Computed values

| formula | space group | case | method | remark | E_surf [J/m^2] |
|---|---|---|---|---|---|
| HfCuGe2 | P4/nmm | (100) surface, 5.6 Å film | vdW-DF-cx | doubtful: it includes the strain energy of another functional's geometry | 2.09 |
| NbV5W4 | P4/mmm | (110) surface, 8.6 Å film | PET-OMAD-S (machine-learned potential) | - | 2.92 |
| trigonal CaSn₂Te₃(101̄0) surface | P3̄m1 | 15.4 Å film | MACE-MPA-0 (machine-learned potential) | - | 0.30 |
| monoclinic Cu₂CdGeS₃Se(0 1 0) surface | Cm | 7.8 Å film | DFT-HSE06 | - | 0.47 |